Computed values

We ran DFT (r2SCAN) on an O atom (bonded to 2 In and 1 Ga; 3.50 Å from the defect) at an O vacancy holding one H (charge +1; as H on metal; the missing O was bonded to 1 In, 1 Ga and 2 Zn; nearest metals Ga at 1.8 Å, Zn at 2.2 Å, In at 2.5 Å, Zn at 2.9 Å and Ga at 3.2 Å) in amorphous In-Ga-Zn oxide (In:Ga:Zn = 1:1:2) (remark: not checked against measurements; a learned potential made the glass; without the cell's charged background, about 0.2 eV higher per unit of positive charge; with the core hole its sign may differ) and found that its initial-state O 1s binding-energy shift (relative to its element's mean in the defect-free film) is 0.32 eV and its initial-state O 1s binding-energy shift (relative to the same atom without the defect) is 0.31 eV.